{"formula": "TiO2(B)", "sg": "C2/m", "case": "(001) surface, 6.3 Å film", "xc": "DFT (PBEsol)", "surface energy per unit area [J m⁻²]": 0.55, "measured": "TiO2 (rutile, P42/mnm): mean surface energy = 2.2 J/m² (surface enthalpy)"}
{"formula": "FeCoTe2", "sg": "Imm2, no. 44", "case": "(100) slab, 3.9 Å film", "xc": "DFT (PBEsol)", "remark": "doubtful", "surface energy per unit area [J m⁻²]": 0.45}
{"formula": "ordered Hf0.5Ti0.5Ge0.5Si1.5", "sg": "C2, no. 5", "case": "(100) slab, 6.5 Å film", "xc": "DFT (PBEsol)", "surface energy per unit area [J m⁻²]": 1.91}
{"formula": "MgAs2O6", "sg": "P42/mnm, no. 136", "case": "(100) slab, 4.5 Å film", "xc": "DFT (PBEsol)", "surface energy per unit area [J m⁻²]": 0.63}
{"formula": "MgCuAl2", "sg": "Cmcm, no. 63", "case": "(001) slab, 14.2 Å film", "xc": "DFT (LDA)", "remark": "doubtful: it includes the strain energy of another functional's geometry", "surface energy per unit area [J m⁻²]": 1.71}
{"formula": "TiNbB2", "sg": "Pmn21, no. 31", "case": "(100) slab, 9.3 Å film", "xc": "DFT (PBEsol)", "remark": "doubtful: it includes the strain energy of another functional's geometry", "surface energy per unit area [J m⁻²]": 3.56}
{"formula": "NiCu", "sg": "C2/m", "case": "(110) surface, 7.1 Å film", "xc": "DFT (PBEsol)", "surface energy per unit area [J m⁻²]": 2.48}
{"formula": "PbSi7", "sg": "R3m, no. 160", "case": "(11-20) slab, 3.9 Å film", "xc": "DFT (PBEsol)", "surface energy per unit area [J m⁻²]": 0.91}
{"formula": "FeCoPd2", "sg": "Pmmm, no. 47", "case": "(110) slab, 4.4 Å film", "xc": "PET-OMat-S (machine-learned potential)", "surface energy per unit area [J m⁻²]": 1.53}
{"formula": "hexagonal FeGe", "case": "(10-10) slab, 15.6 Å film", "xc": "DFT (LDA)", "remark": "doubtful: it includes the strain energy of another functional's geometry", "surface energy per unit area [J m⁻²]": 1.76}
{"formula": "Sc4AlInN6", "sg": "Pmmn, no. 59", "case": "(010) slab, 14.2 Å film", "xc": "PET-MAD-S 1.6 (machine-learned potential)", "surface energy per unit area [J m⁻²]": 2.88}
{"formula": "ordered Ga0.5Al0.5As", "sg": "Cm, no. 8", "case": "(010) slab, 10.0 Å film", "xc": "DFT (r2SCAN)", "surface energy per unit area [J m⁻²]": 0.70}